With GGA-PBEsol, we obtain for monoclinic ZnGa2 (C2/m, monoclinic) (remark: doubtful) a mean nearest-neighbour distance of 2.700 angstrom and a cell parameter along the c axis of 7.441 angstrom. Calculations on tetragonal Ga3Mg (P4/mmm, tetragonal) with GGA-PBEsol yield a second-order elastic constant C13 of 48.48 GPa, a second-order elastic constant C33 of 79.08 GPa, a second-order elastic constant C44 of 16.29 GPa, a Voigt-Reuss-Hill Poisson ratio ν_VRH of 0.380, a polycrystalline longitudinal elastic wave velocity v_l of 3.778 km/s and a v_t (polycrystal) of 1.664 km/s. Calculations on Cs2PtS2 (Immm) with GGA-PBEsol yield a static ε_r of 9.9. Calculations on tetragonal AlZn2Ag (I-4m2, tetragonal) with TM yield a ΔE_f of 0.02 eV per atom. Calculations on La2PdIrGa4 (Amm2) with HSE yield a Θ_D (elastic) of 234.3 K. With GGA-PBEsol, we obtain for orthorhombic AlB2PAs2 (Imm2, orthorhombic) (+2% uniaxial strain along [010]) a computed energy gap of 0.53 eV. With PET-OMat-S (machine-learned potential), we obtain for monoclinic Al2Cs2P2S (C2/m, monoclinic) (+1% biaxial strain in the (001) plane) (remark: without LO-TO splitting) a highest Γ-point phonon frequency of 410 cm⁻¹. With HSE, we obtain for rhombohedral Ni3Ba (R-3m, rhombohedral) a density of states within about 0.2 eV of the Fermi energy of 0.557 states/eV per atom and a mean magnitude of the group velocity on the Fermi surface of 4.572 10⁵ m/s. With HSE, we obtain for AuCd-type PtMo (+2.4% shear strain between [010] and [001]) a computed energy gap of 0.00 eV. Calculations on TlYS2 (R3m) (on the lattice of CsYS2) with DD-RSH-CAM yield a computed direct gap E_g,dir of 3.659 eV. With optPBE-vdW, we obtain for alpha-V2O5 (Pmmn, orthorhombic) a minimum optical phonon frequency ω_min at the Γ point (imaginary modes negative) of 57.72 cm⁻¹. Calculations on orthorhombic Ga4PNSb2 (Amm2, orthorhombic) with HSE yield a ΔE_f of -0.02 eV per atom. Calculations on trigonal GaCsPH (P3m1, trigonal) with DFT-LDA (remark: without LO-TO splitting) yield a highest Γ-point phonon frequency of 1677 cm⁻¹. Calculations on trigonal Cs3FI2 (P-3m1, trigonal) with DD-r2SCANH yield a computed energy gap of 6.35 eV. With DFT-LDA, we obtain for Cr2Ta2C3 (C2/m) (+3% biaxial strain in the (010) plane, other dimensions held) a density of states within about 0.2 eV of the Fermi energy of 0.516 states/eV per atom. With vdW-DF2, we obtain for orthorhombic GaInAl2AsSb3 (Amm2, orthorhombic) a ΔE_f of -0.25 eV per atom.